β-Si3N4(0001) (NH2: 6.0 nm⁻², NH: 6.0 nm⁻²), band of the antisymmetric Si-N stretch of N bonded to Hf and two Si (one mode per cell) at the reacting site after the step N-HfCl3* + N2H4 → N-HfCl2(NHNH2)* + HCl (earlier: HfCl4 binds at N-H and loses Cl as HCl), slab model with a cell area of 1.5 nm² by rev-vdW-DF2 (remark: the product may have lower forms) => average length of the stretching bonds 1.709 angstrom
wurtzite GaN (P63mc), B on Ga's site next to interstitial Be, charge +1, spin 1/2, about Cs symmetry, nucleus: N with 1 B at 1.64 Å, 1 Be at 1.80 Å and 3 Ga at 2.04 to 2.11 Å, 1.64 Å from the atom with the most spin, mean of 2 alike by HSE06 hybrid DFT (remark: this charge is never the stable one) => ¹⁴N isotropic hyperfine coupling constant 16.4 MHz, axial part b of the ¹⁴N hyperfine interaction (A∥ = a_iso + 2b) 2.93 MHz, quadrupolar coupling constant CQ for nitrogen-14 1.38 MHz, electric field gradient asymmetry parameter 0.60, ∫(ρ↑ − ρ↓) dV over the atom's Voronoi cell 0.056 electrons, PAW-sphere s spin population of the atom 0.005 electrons
gaseous GeF(NH2), name: amidofluorogermanium by binary-encounter-Bethe (BEB) theory on G0W0 levels//ωB97X-D3(BJ) (remark: this method missed its lab check) => maximum total electron-impact ionization cross section 7.19 Å²
diamond(111), with one H on each top C atom, after adsorbing 2.3 H per nm², removal of one surface atom as CH2(g), in-plane supercell area: 0.88 nm2 by r2SCAN+rVV10 (remark: not checked against measurements; a rebuilt layer, which a real surface needn't reach; an upper bound) => minimum removal energy over the sites sampled, any ligands coming from the surface 5.50 eV
corundum (aluminum(III) oxide), substitutional arsenic impurity at the aluminum site (As_Al), net charge -2, off-centre As in the optimised geometry by PBEsol (partly with r2SCAN force constants) + T-matrix (remark: not checked against measurements; the defect's scattering is probably a little low; a charged defect's resonance can depend on the cell's size) => lowest phonon scattering resonance frequency (sharp or broad) from phase-shift analysis 2.9 THz
the reaction CH3OH* → CH3O* + H* on Ru(10-15) precovered with 8.9 CO per nm², 1.35 nm² cell by RPBE//rev-vdW-DF2 (remark: not checked against measurements; the layer rearranges into a higher form than its reference, and a lower one may exist; the search may have missed a lower arrangement of the layer) => ΔEr (each adsorbed species calculated separately) -0.41 eV
monoclinic HfO2 (P21/c), Lu on Hf's site next to Ti on Hf's site, charge -1, atom: Ti with 7 O at 1.83 to 2.41 Å, part of the defect by HSE06 ΔSCF on r2SCAN geometries (remark: such values missed their lab check, which had only other elements) => Ti 2p core-level binding energy shift relative to substitutional Ti on the Hf site in charge state 0 -0.30 eV
cubic yttrium sesquioxide (Ia-3, cubic), nitrogen–silicon defect pair (N_O–Si_Y), charge +1, C1 symmetry, local vibrational mode: the highest of 5, shared by the defect's Si and N by HSE06 at r2SCAN's lattice (remark: its lab check passed, but had no case like this) => harm. freq. 788 cm⁻¹
a shorted capacitor of polar (Pca21) Hf0.5Zr0.5O2 (001) between Mo(110) electrodes, 8 cation planes thick, ordered alloy, bcc Mo strained to fit the film, abrupt single-domain model, polarization counted from cubic fluorite, with W in place of the metal of the electrode's first plane at its top interface, polarized toward the top interface by r2SCAN+rVV10 (remark: the same calculation in HSE06 missed its lab check) => EC − EF at the interface that the polarisation points away from 1.57 eV, electron injection barrier at the electrode to which the polarization points 2.00 eV, p-type Schottky barrier with polarisation pointing away from the interface 3.04 eV, Φp (P pointing toward the interface) 2.61 eV
Zn-Ti co-doped wurtzite AlN with 8.33% Zn and 8.33% Ti on the cation sites, uniform switching path through layered-hexagonal, (0001) film, ε_biax = 0%, one quasirandom Al40Zn4Ti4N48 cell by r2SCAN meta-GGA (remark: the same calculation in r2SCAN+rVV10 missed its lab check; real films switch at far lower fields) => homogeneous-switching coercive field from the path's steepest slope, forward 31.9 MV/cm, intrinsic coercive field from the maximum slope of the switching path, backward 31.1 MV/cm
a-In–Ga–Zn–O with cation ratio In:Ga:Zn = 4:1:1, In atom (bonded to 6 O; 3.52 Å from the defect) at an O vacancy with one H 3.2 Å away (charge -1; as H on metal; the missing O was bonded to 2 In, 1 Ga and 1 Zn; the metals nearest to the vacant site are Ga at 1.5 Å, In at 1.9 Å, In at 2.1 Å, Ga at 3.7 Å and In at 3.8 Å) by LAK on r2SCAN geometries (remark: such values missed their lab check, which had only other elements; a learned potential made the glass; it may ionize in a larger cell; metals trap two of the electrons, and in HSE06 such forms are almost never as stable as charge +1; includes a lasting rearrangement of the glass) => ¹¹⁵In quadrupole coupling C_Q (eQV_zz/h) 94 MHz
clean W(110), reaction AlCl3 → AlCl2* + Cl* (dissociative adsorption), 1.13 nm² simulation cell by r2SCAN+rVV10 => net charge of the reacting Al atom from Bader analysis of the transition state 1.92 e, net charge of the reacting Cl atom from Bader analysis of the transition state -0.75 e
initially bare ZrN(100), after adsorbing 7.2 S per nm², 0.84 nm² cell by r2SCAN+rVV10 (remark: a rebuilt layer, which a real surface needn't reach; the slab may be too thin) => mean QTAIM (Bader) atomic charge of added S bonded to 3 Zr -1.07 e, mean S-Zr bond length for added sulfur bonded to 3 Zr 2.577 angstrom
shorted capacitor of tetragonal (P4mm) PbTiO3 (001) between Ru(0001) electrodes, 11 cation planes thick, ending in TiO2, hcp Ru strained to fit the film, abrupt single-domain model by HSE06 band edges on the r2SCAN+rVV10 line-up (remark: this method missed its lab check; a band edge is near the Fermi level in r2SCAN+rVV10, so carriers may spill into the film; electrons in the film probably pin an interface's barrier) => EC − EF at the interface that the polarisation points away from 0.72 eV, electron injection barrier at the electrode to which the polarization points 0.54 eV, p-type Schottky barrier with polarisation pointing away from the interface 2.21 eV, Φp (P pointing toward the interface) 2.39 eV
I-covered TiN(100) at a coverage of 5.6 I atoms/nm², starting from the clean surface, in-plane supercell area: 0.71 nm2 by r2SCAN+rVV10 => electron work function 5.53 eV, modification-induced work function change, ΔΦ 2.72 eV
amorphous In-Ga-Zn oxide (In:Ga:Zn = 1:3:2), H atom (neighbours Zn at 1.72 Å (which has 3 O), Zn at 1.75 Å (3 O); nearest O at 2.71 and 2.80 Å) at an O vacancy holding two H (charge 0; as two H on metals; the missing O was bonded to 1 Ga and 3 Zn; nearest metals Zn at 1.7 Å, Zn at 2.0 Å, Ga at 2.3 Å, Zn at 2.9 Å and Ga at 3.2 Å) by LAK on r2SCAN geometries (remark: such values missed their lab check, which had only other elements; a learned potential made the glass) => ²H quadrupolar coupling constant (C_Q) -0.040 MHz, quadrupolar asymmetry parameter ηQ 0.85